With DFT-PBE, we obtain for a neutral Sn vacancy (V_{Sn}) in Ag6InSn [Pmm2, no. 25] (32-atom cell, from the pure elements) (remark: doubtful) an E_form of -0.49 eV.
Calculations on neutral H at an interstitial site (H_{i}) in lonsdaleite Si (36-atom cell, from the pure elements) with DFT-PBE (remark: doubtful: it includes the strain energy of another functional's geometry) yield an E_form of 1.62 eV.
Calculations on a neutral O interstitial in CdZn2S3 [I-4m2] (30-atom cell, from the pure elements) with MACE-MPA-0 (machine-learned potential) yield an E_form of -0.25 eV.
With DFT-PBEsol, we obtain for a neutral O vacancy (V_{O}) (site 5 of 5) in LaAs3O9 [C222_1, no. 20] (26-atom cell, from the pure elements) an E_form of 1.14 eV.
Calculations on a neutral F interstitial in Mg2CdZnO4 [P4/mmm] (32-atom cell, from the pure elements) with SevenNet-0 (machine-learned potential) yield an E_form of -1.11 eV.
With DFT-PBEsol, we obtain for neutral interstitial S (S_{i}) in Pb7S6Se [C2/m, no. 12] (28-atom cell, from the pure elements) (remark: doubtful: it includes the strain energy of another functional's geometry) an E_form of 0.84 eV.
With DFT-PBEsol, we obtain for a neutral O vacancy (V_{O}) (next to 2 Nb) in K2TaNbO6 [P4/mmm, no. 123] (40-atom cell, from the pure elements) (remark: doubtful: it includes the strain energy of another functional's geometry) an E_form of 4.91 eV.
Calculations on a neutral Ta vacancy (V_{Ta}) in TaNbN2 [Imm2, no. 44] (32-atom cell, from the pure elements) with DFT-PBE yield an E_form of 3.38 eV.
Calculations on a neutral Tl vacancy (V_{Tl}) in rock salt TlI (32-atom cell, I-rich) with BLYP (remark: doubtful: it includes the strain energy of another functional's geometry) yield an E_form of 0.11 eV.
With PBEsol+D3, we obtain for neutral interstitial Ag (Ag_{i}) in Ag4Bi4Se7S [R3m, no. 160] (32-atom cell, from the pure elements) (remark: doubtful: it includes the strain energy of another functional's geometry) an E_form of 1.23 eV.
With DFT-PBEsol, we obtain for neutral interstitial Al (Al_{i}) in GaAlN2 [P3m1, no. 156] (36-atom cell, from the pure elements) an E_form of 7.31 eV.
With PET-OMat-S (machine-learned potential), we obtain for neutral Cu at an interstitial site (Cu_{i}) in Ga2AlPAs2 [P3m1, no. 156] (24-atom cell, from the pure elements) an E_form of 1.50 eV.